Simulation summary

Crystal; Space group; Case; Theory; Result
LaLuAg2Cu2Zn6; Imm2; -0.8% biaxial strain in the (010) plane; r²SCAN; "largest Lu–ligand distance in the first coordination shell 2.974 Å; strain component in the direction normal to (010) 0.584 %"
Hf1 Lu3 Pd4; Cm, #8; under uniaxial strain of -0.8% in the [001] direction; r²SCAN; "largest Lu–ligand distance in the first coordination shell 2.980 Å; average transverse strain 0.317 %"